- elementary step *AlCl → *Al + *Cl on Ru(0001): harmonic transition-state theory on r2SCAN+rVV10//rev-vdW-DF2 (remark: the same calculation in rev-vdW-DF2 missed its lab check on barriers) log10 kf(200 °C) in s⁻¹ 5.9, log10 kf(300 °C) in s⁻¹ 7.0, log10 kf(400 °C) in s⁻¹ 7.7, log10 of the backward rate constant in site⁻¹ s⁻¹ at 300 °C and unit coverages 8.6, log10 of the reaction probability per incident gas molecule at 300 °C 0.0
- CH₃C(O)CC(CH)O* + O* → CH₂C(O)CC(CH)O* + OH* on Mo(110): harmonic transition-state theory on r2SCAN+rVV10//rev-vdW-DF2 (remark: the same calculation in rev-vdW-DF2 missed its lab check on barriers) log₁₀(k1/s⁻¹), forward step, per site with θ = 1 for each adsorbed reactant, T = 200 °C -3.9, log₁₀(k1/s⁻¹), forward step, per site with θ = 1 for each adsorbed reactant, T = 300 °C -1.0, log₁₀(k1/s⁻¹), forward step, per site with θ = 1 for each adsorbed reactant, T = 400 °C 1.0, log10 of the backward rate constant in site⁻¹ s⁻¹ at 300 °C and unit coverages 8.2